DFT results

KMo$_3$Te$_3$ (space group P6$_3$/m, no. 176), (0001) surface, 6.8 Å thick; SevenNet-0 (machine-learned potential); specific surface energy: 0.56 J m-2
B1 vanadium(IV) carbide, (001) surface, 14.6 Å thick; PET-MAD-S 1.6 (machine-learned potential); specific surface energy: 1.26 J m-2 [observed: VC (Fm-3m): mean surface energy = 1.35 J/m²]
ordered Sn$_{0.5}$Ge$_{0.5}$O$_2$ (space group I4$_1$md, no. 109), (110) surface, 4.6 Å thick; LDA (remark: doubtful: it includes the strain energy of another functional's geometry); specific surface energy: 1.34 J m-2
TiW (space group Cmmm, no. 65), (010) surface, 11.3 Å thick; EAM (force field); specific surface energy: 1.93 J m-2
FeB-type titanium monosilicide (space group Pnma, no. 62), (100) surface, 9.8 Å thick; PBE; specific surface energy: 2.32 J m-2
Ga$_3$PAsSb (space group Imm2, no. 44), (100) surface, 6.0 Å thick; LDA; specific surface energy: 0.80 J m-2
γ-copper monobromide (space group F-43m, no. 216), (110) surface, 4.0 Å thick; PBEsol+D3(BJ) (remark: doubtful: it includes the strain energy of another functional's geometry); specific surface energy: 0.35 J m-2
AuCuSn2 (space group P-3m1), (10-10) surface, 7.3 Å film; PBEsol; specific surface energy: 0.86 J m-2
LiSr2Ge3 (space group Pnnm), (010) surface, 5.9 Å film; PET-OMat-S (machine-learned potential); specific surface energy: 0.35 J m-2
GaAl$_2$As$_3$ (space group Imm2, no. 44), (010) surface, 6.0 Å thick; PBE (remark: doubtful: it includes the strain energy of another functional's geometry); specific surface energy: 0.77 J m-2
Ruddlesden-Popper rubidium tetrachlorocadmate, (100) surface, 10.4 Å thick; MACE-MPA-0 (machine-learned potential); specific surface energy: 0.15 J m-2
tungsten monocarbide (space group P6$_3$mc, no. 186), (10-10) surface, 10.8 Å thick; r2SCAN; specific surface energy: 1.77 J m-2 [observed: WC (P-6m2): mean surface energy = 2.8 J/m²]
Ta2VC3 (space group Immm), (010) surface, 6.5 Å film; PET-MAD-S 1.6 (machine-learned potential); specific surface energy: 1.63 J m-2
MnP-type palladium monosilicide, (100) surface, 13.9 Å thick; PBEsol; specific surface energy: 1.82 J m-2
anatase HfO2 (space group I41/amd), (001) surface, 7.8 Å film; PBEsol; specific surface energy: 1.36 J m-2
Zn₃SSeTe(010) (space group Cm), 8.2 Å thick; PBE+D3(BJ) (remark: doubtful: it includes the strain energy of another functional's geometry); specific surface energy: 0.49 J m-2
CuInSSe (space group Cc), (010) surface, 8.1 Å film; PBE; specific surface energy: 0.34 J m-2
cobalt sulfoantimonide (space group P2$_1$3, no. 198), (001) surface, 11.7 Å thick; LDA+U (remark: doubtful: it includes the strain energy of another functional's geometry); specific surface energy: 1.18 J m-2
CoAl$_2$ (space group P-3m1, no. 164), (11-20) surface, 4.1 Å thick; MEAM (force field); specific surface energy: 1.47 J m-2
hafnium(IV) carbide (space group P6$_3$mc, no. 186), (11-20) surface, 7.6 Å thick; MACE-MPA-0+D3(BJ) (machine-learned potential); specific surface energy: 1.00 J m-2 [observed: HfC (phase not stated): mean surface energy = 2.13 J/m² (1723 K, multiphase equilibrium)]
Ti$_4$Al$_2$CN (space group P-3m1, no. 164), (10-10) surface, 13.1 Å thick; PBEsol (remark: doubtful: it includes the strain energy of another functional's geometry); specific surface energy: 2.96 J m-2
BiPd (space group P6$_3$/mmc, no. 194), (10-10) surface, 11.1 Å thick; PET-MAD-S 1.6 (machine-learned potential); specific surface energy: 0.67 J m-2
gallium(III) antimonide, (110) surface, 6.5 Å thick; PET-MAD-S 1.6 (machine-learned potential); specific surface energy: 0.59 J m-2
ordered AlP$_{0.4}$As$_{0.6}$ (space group Imm2, no. 44), (100) surface, 4.0 Å thick; PET-OMat-S (machine-learned potential); specific surface energy: 0.62 J m-2
SiCO4 (space group C2221), (110) surface, 13.5 Å film; RPBE (remark: doubtful: it includes the strain energy of another functional's geometry); specific surface energy: 0.11 J m-2
Ge$_3$C (space group P6$_3$mc, no. 186), (10-10) surface, 9.3 Å thick; PBEsol (remark: doubtful: the reference from which the result counts may be unsound); specific surface energy: 0.55 J m-2
titanium(II) oxide (space group P-62m, no. 189), (10-10) surface, 11.6 Å thick; PBE; specific surface energy: 1.90 J m-2
B1 yttrium monoantimonide, (110) surface, 6.5 Å thick; rev-vdW-DF2 (remark: doubtful: it includes the strain energy of another functional's geometry); specific surface energy: 1.29 J m-2
NiCu2Al (space group F-43m), (110) surface, 4.0 Å film; EAM (force field); specific surface energy: 1.42 J m-2
KYS$_2$ (space group R-3m, no. 166), (11-20) surface, 10.1 Å thick; revPBE (remark: doubtful: it includes the strain energy of another functional's geometry); specific surface energy: 0.59 J m-2
ordered ZnS$_{0.5}$Se$_{0.5}$ (space group P3m1, no. 156), (11-20) surface, 7.8 Å thick; PET-OMAD-S+D3(BJ) (machine-learned potential); specific surface energy: 0.65 J m-2
HfTi$_2$ (space group P-6m2, no. 187), (11-20) surface, 4.7 Å thick; PET-OMAD-S (machine-learned potential); specific surface energy: 1.65 J m-2